Calculations on a neutral carbon interstitial (Cᵢ) in HfZrCS [P6̄m2] (supercell size: 32 atoms, reference: pure elements) with GGA-PBEsol yield a formation energy of 3.3 eV.